Computed values

Within RPBE//r²SCAN+rVV10, the reaction SnCl4(g) + H* → SnCl3* + HCl(g) (exchange with a surface group; the two bonds swap partners) at a surface Si atom on H-Si(111) surface (1.15 nm² cell) (remark: not checked against measurements; other bonds change too) is found to have an activation energy Ea measured from the adsorbed state of 2.24 eV, a transition-state energy relative to the separated reactants of 2.44 eV, an activation barrier for the reverse reaction, starting from the adsorbed products of 2.15 eV and an overall ΔE‡ including the desorption step (greatest rise from any state to any that follows it) of 2.44 eV. Within r²SCAN+rVV10, the reaction Ru(PhEt)(Et-chd) → Ru(PhEt)* + Et-chd (Ru(PhEt)(Et-chd) = (1-ethyl-1,4-cyclohexadiene)(ethylbenzene)ruthenium) on methylated amorphous SiO2 with 2.8 × 10¹⁴ Si-CH3/cm² and 1.4 × 10¹⁴ OH/cm² (SiOCH model) (1.45 nm² cell) (remark: this method missed its lab check on barriers; a lower path may exist; from a constrained structure, not a true saddle; one patch of a glass that a learned potential made; the slab may have a lower form) is found to have an activation barrier relative to the adsorbed state of 1.84 eV and a transition-state energy relative to the separated reactants of 0.93 eV.